{"formula": "Al4N3P", "sg": "Amm2", "xc": "r²SCAN", "K0 [GPa]": 158}
{"formula": "chalcopyrite CuAlS2", "sg": "I-42d", "lab value": "bulk modulus 99 GPa (chalcopyrite)", "xc": "LDA", "K0 [GPa]": 96}